First-principles data

When monoclinic Pb3SnTe4 (lead tin telluride) in C2/m, No. 12 is calculated with HSE06, the avg. distance from Te to its 6 NNs is 3.238 angstrom.
When monoclinic In4HgSeTeS in Pm, No. 6 ((2,2) superlattice) is calculated with r²SCAN, the avg. distance from Te to its 6 NNs is 3.143 angstrom and the avg. distance from S to its 6 NNs is 2.924 angstrom.